Computed values

Sr2AuCuAs2 in P-6m2; DFT-PBEsol; Voigt–Reuss–Hill shear modulus: 36.97 GPa; polycrystalline Young's modulus (Hill): 92.84 GPa; elastic tensor component C11: 142.0 GPa; elastic tensor component C12: 54.09 GPa; elastic tensor component C13: 34.50 GPa; elastic tensor component C33: 75.41 GPa